amorphous In-Ga-O with In:Ga = 1:2, Ga atom (bonded to 4 O; to 5 O without the defect; 3.50 Å from the defect) at an O vacancy (charge +2; the missing O was bonded to 2 In and 1 Ga; nearest metals In at 2.2 Å, In at 2.3 Å, Ga at 2.8 Å, Ga at 3.3 Å and Ga at 3.5 Å) | r2SCAN (remark: not checked against measurements; a learned potential made the glass; includes a lasting rearrangement of the glass; without the cell's charged background, about 0.2 eV higher per unit of positive charge; with the core hole its sign may differ) | initial-state Ga 1s core-level binding energy shift relative to the Ga average in the defect-free film: -0.34 eV | ΔE$_B$(Ga 1s, initial state) with respect to the same site in the defect-free cell: -0.39 eV
amorphous Ga-Zn oxide (Ga:Zn = 5:1), Ga atom (bonded to 4 O; 2.83 Å from the defect) at interstitial H (charge -1; as H on metal; nearest metals Ga at 1.6 Å, Ga at 2.6 Å, Ga at 2.7 Å, Ga at 2.8 Å and Zn at 2.9 Å) | r2SCAN (remark: not checked against measurements; a learned potential made the glass; usually not the lowest form at this charge; without the cell's charged background, about 0.2 eV higher per unit of positive charge; with the core hole its sign may differ) | initial-state Ga 1s core-level binding energy shift relative to the Ga average in the defect-free film: -0.09 eV | ΔE$_B$(Ga 1s, initial state) with respect to the same site in the defect-free cell: 0.07 eV